First-principles data

PBEsol gives MgZnO2 [P3m1] (+3% uniaxial strain along [11-20], other dimensions held) an E_strained − E_unstrained of 6.130 meV/atom and a uniaxial tensile stress (negative in compression) of 5.735 GPa.
PBE predicts that sinoite (disilicon dinitride oxide) (-1.2% biaxial strain in the (010) plane) has an E_strained − E_unstrained of 3.844 meV/atom and a mean biaxial stress (tension positive) of -3.828 GPa.
PET-OMAD-S (machine-learned potential) gives CuInW2O8 [C2/c] (-1.2% biaxial strain in the (100) plane) an E_strained − E_unstrained of 2.010 meV/atom and a mean biaxial stress (tension positive) of -2.372 GPa.
SevenNet-l3i5 (machine-learned potential) predicts that In3GaN3As [Amm2] (+3% shear strain between [001] and [100]) has an E_strained − E_unstrained of 2.232 meV/atom and a σ_shear of 1.346 GPa.